DFT results

According to HSE06 on r2SCAN geometries, an O atom (bonded to 3 In; 2.80 Å from the defect) at interstitial H (charge +1; as a hydroxyl; nearest metals Ga at 2.4 Å, Ga at 2.5 Å, Ga at 2.6 Å, Ga at 2.6 Å and In at 2.7 Å) in amorphous oxide with a metal composition of In:Ga:Zn = 1:4:1 (remark: such values missed their lab check; a learned potential made the glass) has a C_Q(¹⁷O) of 6.48 MHz.
According to PBE0-D3(BJ) on r2SCAN+rVV10 geometries, one Ne atom in Si44N62H26 model of a-SiN:H with 20% hydrogen content (at the bottleneck found in one amorphous cell, encircled by 8 Si and 8 N atoms, centered 1.87 Å from the closest unperturbed network atom, Ne and H making the closest contact at 2.12 Å) (remark: not checked against measurements; the glass is a bond-switching model; the barrier is only a lower bound for its path; the top is approximate, as no saddle converged) has an overall permeation barrier along the optimal minimum-energy path (MEP) through the glass, referenced to the isolated gas species of 1.24 eV and an Ea for diffusion (highest transition state on the easiest route through the glass vs. the most stable site) of 1.15 eV.
According to r²SCAN, PtAl2 (Fm-3m) (cubic fluorite phase, [100] tensile loading, zero lateral and shear stresses) (remark: past the first instability in r2SCAN) has a transverse strain along [010] at 55% tensile strain of -12.4 %, a transverse strain along [010] at 57.5% tensile strain of -12.6 %, a transverse strain along [010] at 60% tensile strain of -12.9 % and a transverse strain along [010] at 62.5% tensile strain of -13.1 %.
According to r²SCAN, Pb on W's site in WO3 (P21/c) (remark: this charge state isn't settled) has a distance between Pb and its nearest neighbor O in the +2 charge state of 2.02 Å, an off-center displacement of Pb (charge state +2) of 0.41 Å, a distance between Pb and its nearest neighbor O in the -2 charge state of 2.07 Å and an off-center displacement of Pb (charge state -2) of 0.06 Å.
At the r²SCAN level, SiC (F-43m) (tensile axis ∥ [100], all other σij = 0) shows a volumetric strain at a tensile strain of 1% of 0.5 %, a volumetric strain at a tensile strain of 2.5% of 1.3 %, a volumetric strain at a tensile strain of 5% of 2.8 %, a volumetric strain at a tensile strain of 7.5% of 4.4 %, a volumetric strain at a tensile strain of 10% of 6.2 % and a volumetric strain at a tensile strain of 12.5% of 8.1 %.
At the r2SCAN on HSE06 geometries level, a substitutional Cu impurity at the Ti site in anatase (TiO2) (charge -2, spin 1/2, about C2v symmetry, nucleus: Cu with 6 O at 1.95 to 2.32 Å, part of the defect and with the most spin) (remark: not checked against measurements) shows a ⁶³Cu NQCC (eQV_zz/h) of 106 MHz.
At the r2SCAN+rVV10 level, the reaction Si-C + H2O → Si-OH + H-C of one molecule with one Si-C bond in hydrogenated amorphous silicon carbonitride (SiCN:H) with 21% H (modelled as Si46N32C26H28) (at one 1.91 Å bond picked for a low product, with the attacked Si bonded to 2 N and 2 C, and the leaving C to 1 H and 3 Si at angles of 84°, 114° and 122° to the bond, in the product) (remark: the glass is a bond-switching model) shows a Bader charge on the attacked Si atom of 3.09 e, a Bader charge of the leaving carbon of -1.42 e, a net Bader charge on the reacting molecule's O of -1.48 e and a Bader charge of the transferred hydrogen of 0.02 e.
At the B2GP-PLYP-D3(BJ)//ωB97X-D3(BJ) level, Cl⁻ production by DEA to gas-phase GeCl2(NH3) with GeCl(NH3) as the neutral fragment (remark: not checked against measurements) shows a thermodynamic threshold energy at 0 K of 0.62 eV.
At the r2SCAN+rVV10 level, a polar o-phase (Pca21) HfO2 (011) film with 8 layers of metal ions and vacuum on both sides (biaxially strained by -3%, positive and negative faces capped with OH⁻ and H⁺ respectively, 1 of each per 35 Å² cell, polar axis [001]) (remark: not checked against measurements) shows a bulk energy difference ΔE (equally strained parent crystal minus unstrained monoclinic P21/c) of 125.4 meV per cation.
According to GGA-PBEsol, the band of the antisymmetric Hf-Cl stretch of Cl bonded to Hf (one mode per cell) at the reacting site before the step O-HfCl3* + NH3 → O-HfCl2(NH2)* + HCl (earlier: HfCl4 binds at O-H and loses Cl as HCl) on (101)-oriented alpha-cristobalite SiO2 with 4.9 Q3 Si-OH surface sites per nm² (simulation cell of 1.6 nm²) has a ⟨d⟩ of the stretching bonds of 2.369 Å.
According to rev-vdW-DF2, Ge_Al in NiAl(100) (Al termination, depth 2.9 Å) (remark: this method missed its lab check on pure metals) has a segregation energy relative to the equivalent site 5.7 Å below the surface (negative if this site is favored) of 0.05 eV.
According to RPBE, a single Mo adatom at an A step (with a square microfacet) of Rh(111) (remark: the same calculation in r2SCAN+rVV10 missed its lab check on barriers; the adatom is metastable, as it's lower once it enters or rearranges the surface) has an upper-terrace diffusion barrier (hopping) of 0.420 eV, a barrier to adatom hopping along the ascending step edge, on the lower terrace side of 0.797 eV, an energy barrier for an adatom at the upper step edge to hop down to the lower terrace of 1.069 eV, a Schwoebel barrier for hopping over the step edge (descent saddle less terrace saddle) of 0.786 eV, a step-descent barrier by exchange, from the upper step edge of 0.235 eV and a Schwoebel barrier for exchange at the step edge (descent saddle less terrace saddle) of -0.048 eV.
According to DD-RSH-CAM, a substitutional F impurity at the P site in GaP has a (+2/0) CTL above the VBM of 0.78 eV and a (+2/0) CTL below the CBM of 1.54 eV.
At the r2SCAN+rVV10 level, non-polar orthorhombic (Pbcn) Hf0.5Zr0.5O2 with In on 12.5% of the cation sites and Nb on 12.5% of the cation sites (stress-free, one quasi-random Hf12Zr12In4Nb4O64 cell) shows an effective number of nearest neighbors of Nb of 5.5, an average bond distance of Nb to its bonded neighbors of 1.976 Å, an effective number of nearest neighbors of O of 2.8 and an average bond distance of O to its bonded neighbors of 2.074 Å.
At the r²SCAN level, the vacancy–B complex (V_O–B_Mg) in MgO (most stable configuration of each charge state) (remark: not checked against measurements) shows an algebraically smallest eigenvalue of Pij, the elastic dipole tensor, in the +1 charge state with EF at the valence-band edge (positive if the crystal expands) of 0.3 eV, an intermediate principal component of the defect elastic dipole in charge state +1, Fermi energy at the valence-band maximum, positive for a defect that expands the host of 2.0 eV and a highest elastic dipole principal value for the defect with charge +1, Fermi level at the top of the valence band (expansion positive) of 8.3 eV.
At the B3LYP-D4/C-PCM level, the intermediate in the aqueous cleavage of the Si-C bond of SiF3-CH3 (a cluster model of a low-k organosilicate) by F⁻ (3 further explicit waters, etchant at 1 mol/L, associative path; at this point: adduct) shows a Si(central)–C(leaving) bond length of 1.893 Å, a silicon–oxygen distance in the new bond of 2.063 Å and a ∠(new bond, bond to LG) of 180 deg.